compound & symmetry & case & functional & remark & electron affinity [eV] \\
\hline
rhombohedral In2SeS & #160 & two-dimensional crystal, 2L & DFT (LDA) & doubtful & 4.66 \\
GeAs & - & two-dimensional crystal & WC & - & 3.60 \\
monoclinic HfTiO4 (010) surface & #11 & thickness t = 3.6 Å & DFT-PBEsol & - & 4.29 \\
GeS & - & two-dimensional crystal & DFT-PBEsol & - & 3.26 \\
Ge (111) surface & - & 13.3-Å-thick slab passivated with hydrogen & DFT-r2SCAN & - & 4.10 \\
cubic Cs2SnI6 (111) surface & #225 & thickness t = 20.9 Å & HSE06@PBE & - & 5.23 \\
MgZnSe2 & P63mc & (10-10) surface, 3.6 Å film & PBE+D3(BJ) & - & 3.25 \\
monoclinic BiSb3Se3Te3 & #8 & two-dimensional crystal, thickness 1 layer & r²SCAN+D3(BJ) & - & 4.52 \\
SbAsP2 & P1 & sheet, 2 layers & HSEsol & doubtful: the step to a band edge, which was taken from another method's bands, may not hold here & 3.58 \\
monoclinic GaAlAs2 (010) surface & #8 & thickness t = 6.0 Å & MS2 & - & 4.99 \\
orthorhombic Sb2Te3 & #62 & two-dimensional crystal, thickness 1 layer & PBE+D3(BJ) & - & 4.02 \\
monoclinic InGaSeTe & #8 & two-dimensional crystal, 2L & r²SCAN+D3(BJ) & doubtful & 4.43 \\
monoclinic GeSi2N4 (010) surface & #11 & thickness t = 7.4 Å & DFT-PBE & - & 4.71 \\
orthorhombic Li2SiO3 (110) surface & #36 & thickness t = 4.7 Å & DFT-PBEsol & - & 1.74 \\
zinc-blende SnC (110) surface & #216 & 5.4-Å-thick slab passivated with hydrogen & DFT-PBE & - & 2.37 \\
monoclinic ZrTiO4 (001) surface & #13 & thickness t = 7.6 Å & DFT-PBE & - & 3.47 \\